Simulation summary

PBEsol gives the Co-Ni compound Co3Ni [P63/mmc, no. 194] (uniaxial strain ε = -0.8% along [1-100]) a net magnetic moment μ of 1.36 Bohr magnetons per atom.

LDA gives Fe2Ir2Co2GaSi [P-4m2, no. 115] (remark: doubtful) a spin-orbit-induced magnetic anisotropy energy (positive for an easy axis) of -0.313 meV/atom and a magneto-crystalline anisotropy energy (MAE) per volume (positive values favour an easy axis) of -4.238 MJ/m³.

r²SCAN gives AuCu5P (gold copper phosphide) [P4/mmm, no. 123] an atomic volume of 13.3 A^3/atom.

rev-vdW-DF2 predicts that Li2ZrBr6 [P-31m] has a mass density of 4.049 g/cm^3, an average nearest-neighbor distance ⟨d_NN⟩ of 2.660 angstrom, a lattice parameter a of 6.660 angstrom, a c of 6.240 angstrom and an average nearest-neighbor distance at the 6-coordinate Zr site of 2.643 angstrom.

r²SCAN gives the V-Nb-Al compound V3Nb2Al [P4/mmm, no. 123] an elastic constant C33 of 273.8 GPa, an elastic constant C44 of 24.02 GPa, a Poisson's ratio (Hill) of 0.380, a v_L (polycrystal) of 5.824 km s⁻¹, a transverse sound velocity v_t of the polycrystalline aggregate of 2.564 km s⁻¹ and a Debye temperature Θ_D from the average sound velocity of 347.4 K.

PET-OMAD-S (machine-learned potential) gives Pb5STe2Se2 [Imm2, no. 44] (uniaxial strain ε = +1.5% along [010]) a total energy per atom referenced to zero strain of 2.320 meV/atom and a σ (uniaxial, tension positive) of 1.611 GPa.

r²SCAN gives V2OF5 [C2, no. 5] an atomic volume of 12.4 A^3/atom.

rev-vdW-DF2 predicts that Sc2CF2 [R-3m, no. 166] (sheared by +1.5% between the [11-20] and [0001] axes) (remark: doubtful: the result may have an error that comes from the set-up or the analysis) has an electron effective mass of 0.66 m0.